First-principles data

Formula	System	Method	d_O–Al (3 nearest Al) [Å]	O–Al bond-stretching force constant (3 nearest Al neighbours) [eV/Å²]	d_O–N (3 nearest N) [Å]	O–N bond-stretching force constant (3 nearest N neighbours) [eV/Å²]	Distance from O to each of its 4th through 6th closest N neighbors [Å]	Radial spring constant between oxygen and the 4th to 6th closest nitrogen atoms [eV/Å²]
AlN	interstitial oxygen (O$_{i}$), defect charge of -2	r2SCAN	1.79	11.0	2.33	9.1	2.41	7.3